DFT results

Formula  Space group  System  Functional  Remark  Result
orthorhombic As1 Ba2 Mg1 Sb1 (100)  No. 36  9.5 Å thick film  SG4  -  CBM depth below vacuum 2.6 eV
cubic Al1 Ir1 Ta1 Tc1  No. 216  Nb_Ta center, dopant: Nb, 12.5%  HSE06  -  DOS near E_F (about ±0.4 eV) 0.016 states/eV per atom
PbFe2P4O14  P-1  S substituting for O (site 1 of 7), 1 in 28  GW (G₀W₀@r2SCAN)  not the ground state  calculated maximum gap around the Fermi energy 4.067 eV; calculated E_gap (HOMO-LUMO) 4.067 eV
tetragonal Bi2 Cu1 O4  No. 139  Al_Cu center, 1 in every 5 substituted  PBEsol  -  substitution energy -4.0 eV
Sr2Pt3Sn  R-3m  -  SCAN  -  DOS near E_F (about ±0.4 eV) 0.439 states/eV per atom
monoclinic Ir1 Mg2 Zn2 (001)  No. 15  9.9 Å thick film  r²SCAN  -  specific surface energy 1.3 J/m^2
YSc2Pd4Zn  R-3m  (11-20) surface, 9.1 Å film  PBEsol  -  work function 3.6 eV
triclinic B1 C2 Mo2 Sc2  No. 1  -  PBEsol  -  mean atomic volume 13 Å^3/atom
tetragonal Se4 Ti5  No. 87  Li_Ti center (12-fold site), dopant: Li, 10%  r²SCAN  -  DOS near E_F (about ±0.4 eV) 0.681 states/eV per atom
monoclinic Co1 Ni3 Sn6 Y1  No. 8  -  PBEsol  -  mean atomic volume 19 Å^3/atom
hexagonal Mg1 Rh1 Y1 (101̄0)  No. 189  12.5 Å thick film  HSE06  -  DOS near E_F (about ±0.2 eV) 0.344 states/eV per atom
tetragonal Be2 S1 Te3 Zn2  No. 115  In_Be center, 1 in every 8 substituted  BEEF-vdW  doubtful  total spin magnetic moment of the cell 0.104 μ_B; largest local spin magnetic moment μ_spin 0.027 μ_B
Ca2LaSe3  P-3m1  neutral La-on-Ca antisite, 24-atom cell  PBEsol  -  DOS near E_F (about ±0.4 eV) 0.310 states/eV per atom
Ge6 Se8 Sn1  -  Va_Se⁰ center (next to 2 Ge and 1 Sn) in a sheet, 30-atom simulation cell  HSE06  -  ionisation energy 5.6 eV
rhombohedral Al2 Pd7 Sr3  No. 166  -  PBEsol  -  lowest optical phonon frequency at Γ (imaginary shown as negative) 72.43 cm-1
tetragonal B1 Ir2 Zn2 (100)  No. 127  11.3 Å thick film  HSE06  -  calculated bandgap energy 0.0 eV
Co2Al3  I4/mmm  -  PBEsol  -  transverse sound velocity v_t of the polycrystalline aggregate 4.005 km s⁻¹; elastic Debye temperature θ_D 578.0 K
monoclinic Ga1 In5 Se6  No. 8  -  PET-OMAD-S+D3(BJ) (machine-learned potential)  -  ΔH_f -0.4 eV/atom
tetragonal Co4 Zn1 (110)  No. 87  3.9 Å thick film  HSE06  -  calculated bandgap energy 0.0 eV
hexagonal Pt2 Si1 Sr1 (112̄0)  No. 180  4.1 Å thick film  r2SCAN+SOC  doubtful: it includes the strain energy of another functional's geometry  specific surface energy 1.3 J/m^2
CsC2O2  C2/m  B substituting for C, 1 in 16  r²SCAN  -  substitution energy -0.5 eV
InGaSe2  Pmma  sheet, 2 layers  HSE06+D3  -  CBM depth below vacuum 4.0 eV
rhombohedral Ag1 Sc1 Se2  No. 160  As_Se center (6-fold site), 1 in every 14 substituted  PBEsol  -  calculated maximum gap around the Fermi energy 0.505 eV; calculated E_gap (HOMO-LUMO) 0.000 eV
tetragonal La1 Rh1 Sn3 (100)  No. 107  7.1 Å thick film  r²SCAN  -  work function 4.1 eV